{"formula": "cubic Zr4Zn2N", "sg": "Fd-3m", "xc": "r²SCAN", "net magnetization [μB per atom]": 0.0}